{"formula": "monoclinic HfO2(001) after amination, with bridge-bonded NH2 at 3.8 nm⁻² and bridge-bonded OH at 3.8 nm⁻²", "case": "F atom (bonded to Si, and to Hf of the surface) of intact adsorbed SiF4, areal coverage of 0.95 per square nanometer", "xc": "r2SCAN on r2SCAN+rVV10 geometries", "remark": "the surface is metastable, as it has a lower form", "F Bader charge (ground state) [e]": -0.83, "Bader charge of F with the core hole (hole charge included) [e]": -0.04, "Bader electrons gained by the adsorbate upon core-hole creation (overestimates the charge transfer)": 0.17}